Simulation summary

| compound | symmetry | case | functional | work function [eV] |
|---|---|---|---|---|
| tetragonal AgIn₃As₂Se₂ | P-4m2 | (1 0 0) surface plane, In₂AsSe termination above AgInAsSe | r2SCAN+rVV10 | 4.1 |
| tetragonal Ti₈GaC₄ | I4/m | (1 1 0) surface plane, Ga termination above Ti | r2SCAN | 3.8 |
| orthorhombic LaRh₃Si₂ | Imma | (1 0 1) surface plane, a half layer of Rh termination above 2 Si | r2SCAN | 4.2 |
| tetragonal La₄ZnIn₃ | P4/mmm | (1 0 0) surface plane, 2 In (out of ZnIn₃) termination above 4 La | r2SCAN | 3.5 |
| CaCu5-type YNi₅ | - | (10-11) surface plane, YNi₂ termination above Ni | r2SCAN | 3.7 |
| Ta₆Fe₇ μ phase | - | (01-12) surface plane, a half layer of Fe termination above Ta, Fe and Ta₂Fe₂ | r2SCAN | 4.2 |
| orthorhombic CeYbS₃ | Cmcm | (0 0 1) surface plane, CeS termination above S | r2SCAN | 4.0 |
| monoclinic SrCa₂LaTe₄ | P2/m | (1 1 1) surface plane, SrCa₂LaTe₄ termination above SrCa₂LaTe₄ | r2SCAN+rVV10 | 2.6 |
| hexagonal SmPdP | P6₃/mmc | (10-10) surface plane, PdP termination above 2 Sm | r2SCAN | 4.1 |
| CeRu2P2 | I4/mmm | (001) surface, ending in half a plane of Ce over P | r2SCAN | 1.7 |
| orthorhombic CaIrZn₂ | Cmcm | (0 0 1) surface plane, Zn termination above CaIr | r2SCAN | 4.0 |
| Ba6PdCu | P-31c | (10-10) surface, ending in half a plane of Ba4Pd2 over Ba4Cu | r2SCAN | 2.3 |
| A15 V₃Ge | Pm-3n | (1 1 1) surface plane, Ge termination above 3 V | r2SCAN | 4.1 |
| orthorhombic TaGa₂ | Cmcm | (1 1 0) surface plane, Ga termination above Ga and Ta | r2SCAN | 4.5 |
| LaMgPdGe2 | I-4m2 | (001) surface, ending in half a plane of La over Ge | r2SCAN | 2.6 |
| tetragonal LaRhC₂ | P4₁ | (0 0 1) surface plane, a half layer of La termination above Rh | r2SCAN | 2.3 |
| hexagonal SmMgPd | P-62m | (11-20) surface plane, a half layer of Mg termination above 2 Sm | r2SCAN | 2.8 |
| Co2MnGe | Fm-3m | (100) surface, ending in MnGe over 2 Co | r2SCAN | 3.7 |
| orthorhombic Rh₂B | Pnma | (1 0 0) surface plane, B termination above Rh | r2SCAN | 5.1 |
| tetragonal La₂Pd₂AsPO₂ | P4mm | (1 0 0) surface plane, LaPdAsO termination above LaPdPO | r2SCAN | 3.6 |
| Li2AgPb | F-43m | (100) surface, ending in half a plane of LiAg over LiPb | r2SCAN | 3.4 |
| monoclinic SrPdPtBi₂ | P2₁/m | (0 0 1) surface plane, Sr termination above Bi | r2SCAN+rVV10 | 2.5 |
| rocksalt ErP | - | (1 1 0) surface plane, ErP termination above ErP | r2SCAN | 3.9 |
| tetragonal Co₂RhPt | P4/mmm | (1 0 0) surface plane, CoPt termination above CoRh | r2SCAN | 4.9 |